{"formula": "Sr2PtAu3Ge4", "sg": "P-4m2", "xc": "r2SCAN", "reflectance (450 nm) [%]": 46, "reflectance (550 nm) [%]": 52, "reflectance (633 nm) [%]": 57, "reflectance (650 nm) [%]": 59}
{"formula": "Ca3In2Ga4", "sg": "C2/m", "xc": "r2SCAN", "mean Bader charge (Ca) [e]": 1.36, "mean Bader charge (In) [e]": -0.50, "mean Bader charge (Ga) [e]": -0.77}
{"formula": "SrCaPd2In4", "sg": "Amm2", "xc": "r2SCAN", "interband ε2 (3 eV)": 12, "interband ε2 (5 eV)": 4.1}
{"formula": "Ba2IrN", "sg": "P4/mmm", "xc": "r2SCAN+rVV10", "states at the Fermi level [per eV per atom]": 0.75}
{"formula": "Sr3Fe2VO9", "sg": "P-3m1", "xc": "r2SCAN+U", "field gradient Vzz (Fe) [×10²¹ V/m²]": -1.39, "field gradient's asymmetry (Fe)": 0.46, "field gradient Vzz (V) [×10²¹ V/m²]": 0.60, "field gradient's asymmetry (V)": 0.11, "quadrupole coupling size (V) [MHz]": 0.758, "highest NQR line (V) [MHz]": 0.162}
{"formula": "C14H12O4S", "sg": "Cc", "xc": "r2SCAN+rVV10", "distance to the next valence band [eV]": 0.00}
{"formula": "ZnTa4S8", "sg": "F-43m", "xc": "r2SCAN shifted to the HSE06 gap", "direct absorption at 589 nm [per μm]": 16, "efficiency of an ideal solar cell 0.5 μm thick by direct absorption [%]": 17.8}
{"formula": "ScSn", "sg": "Cmcm", "xc": "r2SCAN", "electrons per atom (filled shells, Sc 3d)": 1.9, "band centre from the Fermi level (filled shells, Sc 3d) [eV]": -1.55, "electrons per atom (filled shells, Sn 5s)": 1.4, "band centre from the Fermi level (filled shells, Sn 5s) [eV]": -7.72, "electrons per atom (filled shells, Sn 5p)": 3.1, "band centre from the Fermi level (filled shells, Sn 5p) [eV]": -2.63}
{"formula": "Fe2Rh4GaAl", "sg": "P4/mmm", "xc": "r2SCAN", "density [g/cm³]": 9.62}
{"formula": "HfTiSi2O8", "sg": "I-4m2", "xc": "r2SCAN", "cohesive energy with spin-orbit coupling [eV/atom]": 6.79}
{"formula": "Zr3Co2IrGa3", "sg": "P-62m", "xc": "r2SCAN", "calculated band gap with spin-orbit coupling [eV]": 0.00}
{"formula": "Mg4Pt2Au", "sg": "R-3m", "xc": "r2SCAN", "plasma frequency [eV]": 5.59, "rms Fermi velocity [×10⁵ m/s]": 7.79, "resistivity times mean free path [×10⁻¹⁶ Ω m²]": 13.0, "lowest plasma frequency [eV]": 4.71, "highest plasma frequency [eV]": 5.98, "resistivity times mean free path along best axis [×10⁻¹⁶ Ω m²]": 11.8}